DFT results

At the PW91 level, the (010) surface of SrCaZn4P4 (space group C2/m) (6.0 Å film) shows a CBM depth below vacuum of 2.9 eV.

According to PBEsol, the Ba<sub>2</sub>PCl (11-20) surface (space group R-3m, #166) (9.2 Å film) has a CBM depth below vacuum of 1.8 eV.

According to PBE, the hafnium silicate (010) surface (space group Cmmm, #65) (13.1 Å film) has a CBM depth below vacuum of 5.6 eV.

According to HSE06@PBE, a free-standing 2D crystal of Ga<sub>2</sub>TeSe (space group P3m1, #156) (1 layer) (remark: doubtful) has a CBM depth below vacuum of 3.9 eV.